First-principles data

Within an estimate of Ce³⁺'s light (r2SCAN+U ΔSCF and a learned potential's force constants, scaled to measurement), BaSi(PO₄)₂ (space group C2/m) is found to have an est. Ce(III) 5d-to-4f transition energy in emission of 3.99 eV.
Within r2SCAN, Co₂₃B₆ (space group Fm-3m) is found to have a density of 8.45 g/cm³, a decomposition energy (negative if stable) of 34 meV/atom, a cohesive energy of 5.11 eV atom⁻¹ and a D(EF) of 0.78 per eV per atom.
Within r2SCAN, a (100)-oriented Mg₃ZnN surface (space group Pm-3m) is found to have an adsorption energy of the undissociated CH₄ molecule with the r²SCAN meta-GGA of -0.06 eV.
ZnGa₃ON₃ (space group P3m1) was studied in r2SCAN+U, scaled to measurement, where its Mn²⁺ emission energy (r2SCAN+U) equals 2.40 eV.